Compound; Space group; Case; Method; Result
VTaMnGe; F-43m; on the lattice of VCrMnGe; DFT (LDA); "density of states within about 0.2 eV of the Fermi level 0.955 states/eV per atom; mean Fermi velocity 3.047 10⁵ m/s; largest spin moment on one atom 0.000 μB"
ZrIrGa5; P4/mmm, #123; under biaxial strain of +2% in the (001) plane; v2-sregTM; density of states within about 0.2 eV of the Fermi level 0.413 states/eV per atom
TaNiGa; P-62m, #189; constrained to the ZrNiGa lattice; MN15-L; density of states within about 0.2 eV of the Fermi level 0.871 states/eV per atom
CoAuSn; I4/mmm, #139; external pressure of 12 GPa; DFT (PBEsol); density of states within about 0.2 eV of the Fermi level 0.766 states/eV per atom